r2SCAN+rVV10 predicts that the reaction Al(CH3)3(g) + H* → Al(CH3)2* + CH4(g) (exchange with a surface group; the two bonds swap partners) at a surface Si atom on H-covered 3C-SiC(001) 2×1 surface (periodic surface cell, 1.52 nm²) has a d_Al-Si (new bond, final state) of 2.50 Å.